DFT results

Ba4Sn2F [I4/mmm] by r2SCAN meta-GGA => principal EFG component Vzz at the Sn site -2.69 ×10²¹ V/m², EFG asymmetry parameter η at the Sn site 0.00, principal EFG component Vzz at the F site 0.61 ×10²¹ V/m², EFG asymmetry parameter η at the F site 0.00